At the r²SCAN level, the (001) tetragonal MoNb2 surface in #139 (t_film = 14.6 Å) shows a mean distance to the nearest neighbour of 2.748 Å, a distance between the film's outermost nuclei of 12.84 Å and a shortest distance between two atoms of 2.706 Å.
At the r²SCAN level, the (110) surface of Ca3CuN2O in P4/mmm (9.8 Å film) shows a mean distance to the nearest neighbour of 2.098 Å, a distance between the film's outermost nuclei of 7.535 Å and a shortest distance between two atoms of 1.792 Å.
At the PBEsol level, the (010) orthorhombic Ni5Fe surface in #65 (t_film = 5.2 Å) shows a mean distance to the nearest neighbour of 2.414 Å, a distance between the film's outermost nuclei of 3.346 Å and a shortest distance between two atoms of 2.414 Å.
According to PBEsol, the (110) cubic Rh2MnZr surface in #225 (t_film = 4.4 Å) has a mean distance to the nearest neighbour of 2.580 Å, a distance between the film's outermost nuclei of 2.342 Å and a shortest distance between two atoms of 2.566 Å.
At the r2SCAN+D3(BJ) level, a 2D sheet of monoclinic Ti2Hf3S4Se6 in #8 (1 layer thick) shows a mean distance to the nearest neighbour of 2.530 Å, a height between the outermost atoms of 3.215 Å, a lattice constant a of 3.631 Å and a lattice constant b of 31.39 Å.
At the r²SCAN level, the (110) surface of ScPdIn2 in C2/m (11.2 Å film) shows a mean distance to the nearest neighbour of 2.847 Å, a distance between the film's outermost nuclei of 9.384 Å and a shortest distance between two atoms of 2.671 Å.
At the PBEsol level, a film, in (110) orientation, of W5As4 (thickness ~14 Å, Bi replacing the outermost As atoms) shows a mean distance to the nearest neighbour of 2.557 Å, a height between the outermost atoms of 12.88 Å and a distance from a replaced site to the nearest atom of the rest of the film of 2.920 Å.
At the PBEsol level, the (11-20) hexagonal Hf2AsP surface in #194 (t_film = 7.4 Å) shows a mean distance to the nearest neighbour of 2.521 Å, a distance between the film's outermost nuclei of 5.931 Å and a shortest distance between two atoms of 2.449 Å.
According to r²SCAN, the (010) monoclinic RhAsP surface in #14 (t_film = 11.8 Å) has a mean distance to the nearest neighbour of 2.298 Å, a distance between the film's outermost nuclei of 10.42 Å and a shortest distance between two atoms of 2.196 Å.
At the r²SCAN level, the (010) orthorhombic ZnFrI3 surface in #36 (t_film = 7.4 Å) shows a mean distance to the nearest neighbour of 2.894 Å, a distance between the film's outermost nuclei of 4.149 Å and a shortest distance between two atoms of 2.581 Å.
According to r²SCAN, the (10-11) rhombohedral Ag3Sc2Mg2 surface in #166 (t_film = 8.1 Å) has a mean distance to the nearest neighbour of 2.755 Å, a distance between the film's outermost nuclei of 6.503 Å and a shortest distance between two atoms of 2.704 Å.
At the PBEsol level, a (100) film of BaPt2Zn4 (about 8 Å thick (on the ordered crystal's own axes), with Ga for the outermost Zn) shows a mean distance to the nearest neighbour of 2.591 Å, a height between the outermost atoms of 8.491 Å and a distance from a replaced site to the nearest atom of the rest of the film of 2.418 Å.
At the HSE06 level, the (11-20) trigonal Sr2TeBr2 surface in #164 (t_film = 9.5 Å) shows a mean distance to the nearest neighbour of 3.019 Å, a distance between the film's outermost nuclei of 7.378 Å and a shortest distance between two atoms of 2.939 Å.
According to r²SCAN, the (111) surface of NbMo in Fd-3m (11.1 Å film) has a mean distance to the nearest neighbour of 2.645 Å, a distance between the film's outermost nuclei of 9.538 Å and a shortest distance between two atoms of 2.456 Å.
According to r2SCAN+D3(BJ), a 2D sheet of monoclinic CoTaTe2 in #14 (1 layer thick) has a mean distance to the nearest neighbour of 2.527 Å, a height between the outermost atoms of 4.609 Å, a lattice constant a of 6.284 Å and a lattice constant b of 7.709 Å.
At the r²SCAN level, the (11-20) rhombohedral AgPtRu2 surface in #160 (t_film = 8.1 Å) shows a mean distance to the nearest neighbour of 2.600 Å, a distance between the film's outermost nuclei of 7.205 Å and a shortest distance between two atoms of 2.492 Å.
According to r2SCAN+D3(BJ), a 2D sheet of monoclinic BaSbSe2F in #14 (1 layer thick) has a mean distance to the nearest neighbour of 2.594 Å, a height between the outermost atoms of 10.81 Å, a lattice constant a of 6.208 Å and a lattice constant b of 6.265 Å.
According to HSE06, the (010) monoclinic Al2Cs2P2S surface in #12 (t_film = 7.9 Å) has a mean distance to the nearest neighbour of 2.636 Å, a distance between the film's outermost nuclei of 6.890 Å and a shortest distance between two atoms of 2.250 Å.
According to r²SCAN, the (100) tetragonal Bi2Ca2Sr2S surface in #139 (t_film = 5.2 Å) has a mean distance to the nearest neighbour of 2.981 Å, a distance between the film's outermost nuclei of 3.495 Å and a shortest distance between two atoms of 2.664 Å.
According to r²SCAN, the (100) tetragonal Pt4Rh4Mo surface in #139 (t_film = 16.3 Å) has a mean distance to the nearest neighbour of 2.676 Å, a distance between the film's outermost nuclei of 14.89 Å and a shortest distance between two atoms of 2.597 Å.
According to r²SCAN, the (110) surface of ThNiPb in F-43m (13.9 Å film) has a mean distance to the nearest neighbour of 2.740 Å, a distance between the film's outermost nuclei of 12.08 Å and a shortest distance between two atoms of 2.563 Å.
At the r²SCAN level, the (10-10) rhombohedral Ir3Ru surface in #166 (t_film = 7.8 Å) shows a mean distance to the nearest neighbour of 2.627 Å, a distance between the film's outermost nuclei of 6.799 Å and a shortest distance between two atoms of 2.541 Å.
At the r²SCAN level, the (11-20) 6R-CaSi2 surface (t_film = 3.9 Å) shows a mean distance to the nearest neighbour of 2.507 Å, a distance between the film's outermost nuclei of 2.100 Å and a shortest distance between two atoms of 2.258 Å.
According to r²SCAN, the (11-20) rhombohedral CsIF6 surface in #148 (t_film = 4.1 Å) has a mean distance to the nearest neighbour of 2.126 Å, a distance between the film's outermost nuclei of 3.044 Å and a shortest distance between two atoms of 1.989 Å.